Calculated properties

single W adatom on the Cu_0.75Co_0.25 top layer of Cu(100) | transition-state theory on RPBE (remark: not checked against measurements; the adatom is metastable, as it's lower once it enters or rearranges the surface; probably depends on the cell's size; functionals disagree on its spin; the added element's arrangement is assumed; the prefactor is assumed, and may be tenfold off) | Γex per path for adatom exchange with a surface atom at 25 °C: 200000 s⁻¹ | Γex per path for adatom exchange with a surface atom at 100 °C: 8.1e+06 s⁻¹ | Γex per path for adatom exchange with a surface atom at 250 °C: 5.9e+08 s⁻¹ | Γex per path for adatom exchange with a surface atom at 400 °C: 6.8e+09 s⁻¹
single Co adatom on the Mo_0.75Cr_0.25 top layer of Mo(110) | transition-state theory on r²SCAN+rVV10 with PBEsol's prefactor (remark: not checked against measurements; functionals disagree on its spin; the added element's arrangement is assumed; the prefactor is assumed, and may be tenfold off) | Γex per path for adatom exchange with a surface atom at 25 °C: 5.7e-19 s⁻¹ | Γex per path for adatom exchange with a surface atom at 100 °C: 8.1e-13 s⁻¹ | Γex per path for adatom exchange with a surface atom at 250 °C: 8.3e-06 s⁻¹ | Γex per path for adatom exchange with a surface atom at 400 °C: 0.063 s⁻¹